Relaxed structures from a DFT study of interstitial N at the 1/2⟨110⟩ 60° dislocation in Pt (Fm-3m)

They can include metastable forms and reference structures, such as a clean host or a free molecule. Learned potentials proposed many of the starting structures, and made any amorphous part.

The defect in the dipole's cell (NPt630), relaxed in PBEsol with the first 426 atoms held:
631
Lattice="42.2779 0 -0.6929 1.1936 27.1104 0.6847 0 0 8.3149" pbc="T T T"
Pt 19.886 1.14 -0.294
Pt 40.86 10.074 -0.264
Pt 42.398 12.442 -0.335
Pt 39.259 14.587 -0.259
Pt 14.929 1.365 -0.198
Pt 23.306 5.441 -0.23
Pt 25.012 7.633 -0.173
Pt 39.349 7.726 -0.17
Pt 36.134 9.88 -0.16
Pt 37.696 12.225 -0.211
Pt 41.211 3.319 -0.053
Pt 33.006 5.25 -0.098
Pt 37.839 5.403 -0.083
Pt 29.799 7.508 -0.136
Pt 34.577 7.553 -0.115
Pt 31.403 9.778 -0.118
Pt 26.667 9.852 -0.117
Pt 39.685 1.034 0.012
Pt 36.293 3.096 -0.031
Pt 23.578 12.271 -0.046
Pt 20.491 14.74 0.061
Pt 6.497 8.136 0.16
Pt 19.104 19.406 0.208
Pt 3.283 10.302 0.276
Pt 1.832 7.935 0.397
Pt 19.376 26.111 0.375
Pt 3.902 3.552 0.641
Pt 0.425 5.613 0.55
Pt 2.385 1.282 0.67
Pt 5.384 5.79 0.67
Pt 7.409 1.505 0.841
Pt 42.799 23.824 0.782
Pt 41.306 21.53 0.872
Pt 17.409 1.259 1.143
Pt 40.049 12.33 1.115
Pt 41.607 14.702 1.062
Pt 12.444 1.446 1.191
Pt 19.124 3.394 1.151
Pt 9.064 3.68 1.159
Pt 25.738 5.352 1.16
Pt 20.866 5.542 1.173
Pt 15.929 5.752 1.247
Pt 27.405 7.556 1.227
Pt 22.625 7.728 1.214
Pt 41.734 7.829 1.162
Pt 38.498 9.97 1.181
Pt 14.135 3.605 1.255
Pt 35.419 5.313 1.308
Pt 40.266 5.507 1.277
Pt 10.762 5.854 1.346
Pt 32.19 7.507 1.269
Pt 36.963 7.631 1.253
Pt 17.899 7.949 1.26
Pt 13.284 8.148 1.343
Pt 29.034 9.793 1.27
Pt 33.769 9.811 1.255
Pt 24.306 9.941 1.27
Pt 19.616 10.17 1.302
Pt 42.171 1.156 1.377
Pt 38.747 3.204 1.353
Pt 8.763 8.133 1.436
Pt 14.958 10.408 1.369
Pt 21.236 12.392 1.36
Pt 16.558 12.638 1.411
Pt 2.049 26.11 1.411
Pt 7.009 26.345 1.436
Pt 10.299 10.499 1.458
Pt 11.866 12.784 1.473
Pt 18.149 14.861 1.467
Pt 13.451 15.044 1.499
Pt 8.742 15.061 1.545
Pt 19.773 17.083 1.526
Pt 15.062 17.283 1.539
Pt 10.327 17.362 1.539
Pt 7.154 19.589 1.536
Pt 3.893 21.74 1.505
Pt 8.726 21.892 1.52
Pt 5.439 24.047 1.453
Pt 5.625 10.413 1.583
Pt 7.17 12.741 1.56
Pt 4.032 14.919 1.631
Pt 5.595 17.263 1.58
Pt 2.381 19.417 1.591
Pt 16.719 19.502 1.596
Pt 11.931 19.631 1.558
Pt 13.566 21.857 1.617
Pt 10.327 24.161 1.561
Pt 4.186 8.041 1.68
Pt 0.937 10.184 1.742
Pt 2.468 12.557 1.679
Pt 0.869 17.07 1.684
Pt 18.426 21.693 1.653
Pt 15.229 24.049 1.711
Pt 11.971 26.372 1.709
Pt 16.908 26.219 1.792
Pt 2.878 5.714 1.933
Pt 1.406 3.435 2.005
Pt 4.893 1.414 2.082
Pt 41.839 25.987 2.124
Pt 6.46 3.672 2.175
Pt 42.273 19.314 2.337
Pt 42.398 12.442 2.437
Pt 40.791 16.959 2.449
Pt 19.886 1.14 2.478
Pt 9.943 1.492 2.474
Pt 21.594 3.28 2.498
Pt 23.306 5.441 2.541
Pt 40.859 10.074 2.507
Pt 39.259 14.587 2.513
Pt 14.929 1.365 2.573
Pt 16.637 3.508 2.587
Pt 18.411 5.65 2.59
Pt 8.079 5.824 2.644
Pt 29.799 7.508 2.636
Pt 25.012 7.633 2.599
Pt 39.349 7.726 2.602
Pt 20.252 7.835 2.617
Pt 36.134 9.88 2.612
Pt 37.696 12.225 2.561
Pt 36.293 3.096 2.741
Pt 41.211 3.319 2.719
Pt 11.615 3.668 2.662
Pt 33.006 5.25 2.674
Pt 37.839 5.403 2.688
Pt 13.394 5.828 2.683
Pt 34.577 7.553 2.657
Pt 15.576 8.061 2.684
Pt 31.403 9.778 2.654
Pt 26.667 9.852 2.654
Pt 21.955 10.049 2.667
Pt 17.285 10.295 2.717
Pt 23.578 12.271 2.726
Pt 39.685 1.034 2.783
Pt 11.017 8.177 2.773
Pt 12.629 10.482 2.798
Pt 18.898 12.518 2.77
Pt 14.214 12.732 2.826
Pt 20.491 14.74 2.833
Pt 2.986 23.939 2.84
Pt 4.534 26.236 2.789
Pt 6.497 8.136 2.932
Pt 7.97 10.47 2.898
Pt 9.519 12.784 2.899
Pt 15.803 14.967 2.87
Pt 11.096 15.078 2.904
Pt 17.423 17.193 2.923
Pt 7.96 17.331 2.938
Pt 12.695 17.344 2.923
Pt 4.767 19.512 2.939
Pt 9.541 19.634 2.925
Pt 1.466 21.637 2.916
Pt 6.312 21.83 2.886
Pt 11.142 21.902 2.95
Pt 7.883 24.131 2.87
Pt 9.486 26.403 2.935
Pt 3.283 10.302 3.048
Pt 4.817 12.664 3.001
Pt 6.387 15.004 2.968
Pt 3.231 17.173 3.01
Pt 19.104 19.406 2.98
Pt 14.325 19.58 2.967
Pt 15.994 21.783 3.035
Pt 12.779 24.121 3.044
Pt 1.679 14.814 3.077
Pt 17.681 23.958 3.103
Pt 19.376 26.111 3.147
Pt 1.832 7.935 3.169
Pt 14.443 26.308 3.173
Pt 0.425 5.613 3.322
Pt 2.385 1.282 3.441
Pt 3.902 3.552 3.412
Pt 5.385 5.79 3.442
Pt 7.409 1.505 3.613
Pt 41.306 21.53 3.643
Pt 42.799 23.824 3.553
Pt 41.607 14.702 3.833
Pt 17.409 1.259 3.915
Pt 19.124 3.394 3.923
Pt 9.064 3.68 3.931
Pt 25.738 5.352 3.931
Pt 20.866 5.543 3.944
Pt 41.734 7.829 3.933
Pt 40.049 12.33 3.886
Pt 12.444 1.446 3.963
Pt 14.135 3.605 4.027
Pt 40.266 5.507 4.048
Pt 15.929 5.752 4.018
Pt 32.19 7.507 4.04
Pt 27.405 7.556 3.998
Pt 36.963 7.631 4.025
Pt 22.625 7.728 3.986
Pt 17.9 7.949 4.032
Pt 29.034 9.793 4.042
Pt 33.769 9.811 4.026
Pt 24.306 9.941 4.042
Pt 38.498 9.97 3.953
Pt 42.171 1.156 4.149
Pt 38.747 3.204 4.125
Pt 35.419 5.313 4.079
Pt 10.763 5.854 4.118
Pt 13.284 8.148 4.114
Pt 19.616 10.17 4.074
Pt 14.958 10.408 4.14
Pt 21.236 12.392 4.132
Pt 8.763 8.133 4.208
Pt 10.299 10.499 4.23
Pt 16.558 12.638 4.183
Pt 11.866 12.784 4.245
Pt 18.149 14.861 4.239
Pt 5.439 24.047 4.225
Pt 2.049 26.11 4.182
Pt 7.009 26.345 4.208
Pt 7.17 12.741 4.331
Pt 13.451 15.044 4.271
Pt 8.742 15.061 4.316
Pt 19.773 17.083 4.298
Pt 15.062 17.283 4.311
Pt 10.327 17.362 4.311
Pt 7.153 19.589 4.308
Pt 11.931 19.631 4.33
Pt 3.893 21.74 4.277
Pt 8.726 21.892 4.292
Pt 10.327 24.161 4.332
Pt 5.625 10.413 4.355
Pt 2.468 12.557 4.45
Pt 4.032 14.919 4.403
Pt 5.595 17.263 4.352
Pt 2.381 19.417 4.362
Pt 16.719 19.502 4.367
Pt 18.426 21.693 4.425
Pt 13.566 21.857 4.389
Pt 4.186 8.041 4.452
Pt 0.937 10.184 4.514
Pt 0.869 17.07 4.456
Pt 15.229 24.049 4.482
Pt 11.971 26.372 4.48
Pt 16.908 26.219 4.564
Pt 2.878 5.714 4.705
Pt 1.406 3.435 4.777
Pt 4.894 1.414 4.854
Pt 6.46 3.672 4.947
Pt 41.839 25.987 4.895
Pt 42.273 19.314 5.109
Pt 19.886 1.14 5.25
Pt 9.943 1.492 5.246
Pt 42.398 12.442 5.208
Pt 40.791 16.959 5.22
Pt 14.929 1.365 5.345
Pt 21.594 3.28 5.27
Pt 23.306 5.441 5.313
Pt 40.859 10.074 5.279
Pt 37.696 12.225 5.332
Pt 39.259 14.587 5.284
Pt 16.638 3.508 5.359
Pt 11.615 3.668 5.433
Pt 33.006 5.25 5.445
Pt 18.412 5.65 5.362
Pt 8.079 5.824 5.416
Pt 29.799 7.508 5.408
Pt 25.012 7.633 5.37
Pt 34.577 7.553 5.428
Pt 39.349 7.726 5.373
Pt 20.252 7.835 5.389
Pt 31.403 9.778 5.425
Pt 26.667 9.852 5.426
Pt 36.134 9.88 5.384
Pt 21.955 10.049 5.439
Pt 36.293 3.096 5.513
Pt 41.211 3.319 5.491
Pt 37.839 5.403 5.46
Pt 13.394 5.828 5.455
Pt 15.576 8.061 5.456
Pt 11.017 8.177 5.545
Pt 17.285 10.295 5.489
Pt 23.578 12.271 5.498
Pt 18.898 12.518 5.542
Pt 39.685 1.034 5.555
Pt 12.629 10.482 5.569
Pt 14.214 12.732 5.597
Pt 20.491 14.74 5.604
Pt 15.803 14.967 5.641
Pt 2.986 23.939 5.612
Pt 7.883 24.131 5.642
Pt 4.534 26.236 5.56
Pt 6.497 8.136 5.703
Pt 7.97 10.47 5.67
Pt 9.519 12.784 5.67
Pt 6.387 15.004 5.739
Pt 11.096 15.078 5.675
Pt 17.423 17.193 5.695
Pt 7.96 17.331 5.71
Pt 12.695 17.344 5.695
Pt 4.767 19.512 5.711
Pt 9.541 19.634 5.697
Pt 14.325 19.58 5.739
Pt 1.465 21.637 5.688
Pt 6.312 21.83 5.658
Pt 11.142 21.902 5.722
Pt 9.486 26.403 5.706
Pt 3.283 10.302 5.819
Pt 4.817 12.664 5.772
Pt 1.679 14.814 5.848
Pt 3.231 17.173 5.782
Pt 19.104 19.406 5.751
Pt 15.994 21.783 5.807
Pt 12.779 24.121 5.815
Pt 1.832 7.935 5.94
Pt 17.68 23.958 5.875
Pt 19.376 26.111 5.919
Pt 14.443 26.308 5.944
Pt 0.425 5.613 6.093
Pt 2.385 1.282 6.213
Pt 3.902 3.552 6.184
Pt 5.385 5.79 6.213
Pt 42.799 23.824 6.325
Pt 7.409 1.505 6.384
Pt 41.306 21.53 6.415
Pt 41.607 14.702 6.605
Pt 17.409 1.259 6.687
Pt 12.444 1.446 6.735
Pt 19.124 3.394 6.695
Pt 9.064 3.68 6.702
Pt 25.738 5.352 6.703
Pt 20.866 5.543 6.716
Pt 41.734 7.829 6.705
Pt 38.498 9.97 6.725
Pt 40.049 12.33 6.658
Pt 14.135 3.605 6.798
Pt 40.266 5.507 6.82
Pt 15.929 5.752 6.79
Pt 32.19 7.507 6.812
Pt 27.405 7.556 6.77
Pt 36.963 7.631 6.797
Pt 22.625 7.728 6.758
Pt 17.9 7.949 6.803
Pt 29.034 9.793 6.814
Pt 33.769 9.811 6.798
Pt 24.306 9.941 6.814
Pt 19.616 10.17 6.846
Pt 42.171 1.156 6.921
Pt 38.747 3.204 6.897
Pt 35.419 5.313 6.851
Pt 10.762 5.854 6.889
Pt 13.284 8.148 6.886
Pt 14.958 10.408 6.912
Pt 21.236 12.392 6.904
Pt 8.763 8.133 6.98
Pt 10.299 10.499 7.002
Pt 16.558 12.638 6.954
Pt 11.866 12.784 7.017
Pt 18.149 14.861 7.011
Pt 13.451 15.044 7.042
Pt 3.893 21.74 7.048
Pt 5.439 24.047 6.996
Pt 2.049 26.11 6.954
Pt 7.009 26.345 6.979
Pt 5.625 10.413 7.126
Pt 7.17 12.741 7.103
Pt 8.742 15.061 7.088
Pt 19.773 17.083 7.07
Pt 5.595 17.263 7.123
Pt 15.062 17.283 7.083
Pt 10.327 17.362 7.083
Pt 2.381 19.417 7.134
Pt 16.719 19.502 7.139
Pt 7.153 19.589 7.08
Pt 11.931 19.631 7.101
Pt 8.726 21.892 7.063
Pt 10.327 24.161 7.104
Pt 4.186 8.041 7.224
Pt 2.468 12.557 7.222
Pt 4.032 14.919 7.174
Pt 0.869 17.07 7.227
Pt 18.426 21.693 7.196
Pt 13.566 21.857 7.16
Pt 0.937 10.184 7.286
Pt 15.229 24.049 7.254
Pt 16.908 26.219 7.336
Pt 11.971 26.372 7.252
Pt 1.406 3.435 7.549
Pt 2.878 5.714 7.477
Pt 4.893 1.414 7.625
Pt 6.46 3.672 7.718
Pt 41.839 25.987 7.667
Pt 42.273 19.314 7.88
Pt 9.943 1.492 8.018
Pt 21.594 3.28 8.042
Pt 40.791 16.959 7.992
Pt 16.637 3.508 8.131
Pt 18.411 5.65 8.134
Pt 11.615 3.668 8.205
Pt 8.079 5.824 8.187
Pt 13.393 5.828 8.227
Pt 20.252 7.835 8.16
Pt 15.576 8.061 8.227
Pt 21.955 10.049 8.211
Pt 11.017 8.177 8.317
Pt 17.285 10.295 8.261
Pt 12.629 10.482 8.341
Pt 18.898 12.518 8.314
Pt 4.533 26.236 8.332
Pt 7.97 10.47 8.442
Pt 14.214 12.732 8.369
Pt 9.519 12.784 8.442
Pt 15.803 14.967 8.413
Pt 11.096 15.078 8.447
Pt 6.312 21.83 8.429
Pt 2.986 23.939 8.384
Pt 7.883 24.131 8.414
Pt 4.817 12.664 8.544
Pt 6.387 15.004 8.511
Pt 17.423 17.193 8.467
Pt 7.96 17.331 8.482
Pt 12.695 17.344 8.467
Pt 4.767 19.512 8.483
Pt 9.541 19.634 8.468
Pt 14.325 19.58 8.511
Pt 1.465 21.637 8.46
Pt 11.142 21.902 8.493
Pt 9.485 26.403 8.478
Pt 1.679 14.814 8.62
Pt 3.231 17.173 8.554
Pt 15.994 21.783 8.578
Pt 17.68 23.958 8.647
Pt 12.779 24.121 8.587
Pt 14.443 26.308 8.716
Pt 24.829 0.92 -0.353
Pt 26.507 3.088 -0.27
Pt 29.778 0.773 -0.25
Pt 28.166 5.28 -0.187
Pt 31.407 2.989 -0.129
Pt 28.275 12.086 -0.076
Pt 32.989 12.073 -0.122
Pt 29.862 14.331 -0.051
Pt 34.564 14.395 -0.141
Pt 34.739 0.819 -0.014
Pt 25.165 14.491 0.01
Pt 31.435 16.6 -0.038
Pt 26.76 16.711 0.054
Pt 22.111 16.96 0.118
Pt 28.437 18.947 0.081
Pt 23.817 19.182 0.161
Pt 31.305 21.282 0.22
Pt 25.727 21.385 0.194
Pt 20.855 21.594 0.248
Pt 27.591 23.535 0.203
Pt 32.791 23.522 0.335
Pt 22.603 23.75 0.27
Pt 29.302 25.719 0.302
Pt 24.328 25.885 0.284
Pt 34.369 25.685 0.595
Pt 36.36 21.357 0.745
Pt 37.844 23.599 0.772
Pt 39.357 25.867 0.75
Pt 22.358 1.026 1.049
Pt 39.9 19.206 1.014
Pt 27.292 0.833 1.062
Pt 24.053 3.178 1.098
Pt 38.446 16.843 1.138
Pt 28.957 3.016 1.172
Pt 30.59 5.239 1.249
Pt 35.344 12.136 1.225
Pt 36.913 14.48 1.189
Pt 35.229 19.01 1.235
Pt 32.244 0.746 1.274
Pt 33.847 3.016 1.327
Pt 30.632 12.052 1.291
Pt 25.922 12.164 1.325
Pt 32.214 14.341 1.293
Pt 33.768 16.662 1.282
Pt 37.2 0.911 1.404
Pt 27.51 14.393 1.368
Pt 22.828 14.613 1.423
Pt 29.096 16.633 1.393
Pt 30.693 18.941 1.396
Pt 24.44 16.838 1.475
Pt 26.143 19.073 1.512
Pt 28.233 21.289 1.542
Pt 21.466 19.293 1.574
Pt 23.271 21.484 1.604
Pt 30.093 23.451 1.608
Pt 25.07 23.637 1.615
Pt 26.803 25.776 1.648
Pt 33.685 21.313 1.662
Pt 20.133 23.857 1.694
Pt 21.846 25.999 1.715
Pt 31.79 25.637 1.771
Pt 35.277 23.485 2.023
Pt 36.841 25.739 2.105
Pt 38.864 21.429 2.244
Pt 40.327 23.711 2.185
Pt 24.822 0.92 2.418
Pt 29.758 0.754 2.522
Pt 26.503 3.089 2.501
Pt 37.546 19.103 2.49
Pt 31.401 2.98 2.643
Pt 28.166 5.28 2.584
Pt 32.989 12.077 2.648
Pt 34.564 14.397 2.63
Pt 36.108 16.733 2.599
Pt 28.275 12.088 2.695
Pt 29.862 14.338 2.719
Pt 31.433 16.616 2.722
Pt 32.949 18.988 2.728
Pt 34.712 0.798 2.755
Pt 25.167 14.495 2.782
Pt 26.765 16.722 2.823
Pt 28.44 18.973 2.849
Pt 22.111 16.96 2.89
Pt 23.815 19.18 2.932
Pt 30.878 21.247 2.907
Pt 25.705 21.38 2.955
Pt 20.84 21.591 3.02
Pt 27.56 23.523 2.97
Pt 22.589 23.746 3.043
Pt 32.632 23.43 3.105
Pt 29.277 25.679 3.064
Pt 24.317 25.883 3.056
Pt 34.3 25.633 3.363
Pt 36.377 21.35 3.509
Pt 37.835 23.597 3.536
Pt 39.347 25.866 3.518
Pt 27.286 0.833 3.825
Pt 22.358 1.026 3.822
Pt 39.9 19.207 3.786
Pt 28.954 3.015 3.941
Pt 24.052 3.178 3.87
Pt 38.447 16.841 3.909
Pt 32.237 0.737 4.041
Pt 30.589 5.238 4.019
Pt 35.343 12.137 3.996
Pt 36.912 14.481 3.96
Pt 33.768 16.659 4.049
Pt 35.231 19.011 3.999
Pt 33.845 3.013 4.094
Pt 30.632 12.051 4.061
Pt 25.922 12.164 4.095
Pt 32.215 14.337 4.062
Pt 27.509 14.394 4.138
Pt 37.203 0.914 4.171
Pt 22.828 14.613 4.194
Pt 29.094 16.629 4.164
Pt 24.439 16.838 4.246
Pt 30.696 18.907 4.181
Pt 26.145 19.071 4.28
Pt 21.467 19.294 4.347
Pt 28.233 21.285 4.288
Pt 33.726 21.315 4.394
Pt 23.267 21.484 4.375
Pt 30.096 23.421 4.387
Pt 25.064 23.635 4.386
Pt 26.795 25.774 4.417
Pt 20.133 23.857 4.468
Pt 31.775 25.623 4.545
Pt 21.845 25.999 4.488
Pt 35.31 23.487 4.781
Pt 36.851 25.744 4.87
Pt 38.865 21.429 5.018
Pt 40.331 23.711 4.954
Pt 24.827 0.92 5.191
Pt 29.767 0.768 5.291
Pt 26.505 3.089 5.272
Pt 37.549 19.097 5.259
Pt 31.405 2.984 5.412
Pt 28.166 5.281 5.355
Pt 32.99 12.072 5.419
Pt 34.563 14.397 5.402
Pt 36.107 16.732 5.371
Pt 34.737 0.815 5.523
Pt 28.274 12.086 5.466
Pt 29.86 14.329 5.49
Pt 31.438 16.586 5.489
Pt 32.968 18.961 5.493
Pt 25.164 14.492 5.553
Pt 26.76 16.712 5.594
Pt 28.439 18.955 5.618
Pt 31.263 21.22 5.62
Pt 22.11 16.96 5.661
Pt 23.816 19.182 5.703
Pt 25.721 21.382 5.714
Pt 27.583 23.526 5.736
Pt 20.854 21.594 5.794
Pt 22.602 23.75 5.817
Pt 29.283 25.711 5.82
Pt 24.326 25.884 5.83
Pt 32.755 23.488 5.882
Pt 34.359 25.67 6.132
Pt 36.4 21.356 6.282
Pt 37.861 23.606 6.309
Pt 39.362 25.871 6.288
Pt 27.296 0.836 6.601
Pt 22.361 1.027 6.593
Pt 24.054 3.178 6.642
Pt 39.899 19.206 6.559
Pt 28.957 3.02 6.713
Pt 36.913 14.479 6.732
Pt 38.446 16.842 6.682
Pt 32.272 0.77 6.815
Pt 30.59 5.241 6.791
Pt 30.632 12.049 6.834
Pt 35.343 12.137 6.768
Pt 32.215 14.332 6.837
Pt 33.766 16.659 6.828
Pt 35.24 19.006 6.77
Pt 37.216 0.919 6.946
Pt 33.854 3.024 6.867
Pt 25.923 12.164 6.867
Pt 27.51 14.392 6.911
Pt 29.093 16.617 6.936
Pt 30.709 18.855 6.938
Pt 22.826 14.613 6.966
Pt 24.437 16.837 7.018
Pt 26.139 19.058 7.052
Pt 21.47 19.296 7.118
Pt 28.123 21.229 7.076
Pt 23.295 21.489 7.148
N 30.034 21.637 7.089
Pt 33.823 21.334 7.188
Pt 25.095 23.64 7.159
Pt 30.142 23.571 7.168
Pt 20.137 23.858 7.239
Pt 26.816 25.774 7.19
Pt 31.839 25.682 7.317
Pt 21.849 26 7.259
Pt 35.353 23.519 7.557
Pt 36.879 25.76 7.645
Pt 40.334 23.711 7.729
Pt 38.865 21.43 7.795
Pt 37.546 19.103 8.037
Pt 36.108 16.731 8.143
Pt 32.966 18.982 8.263
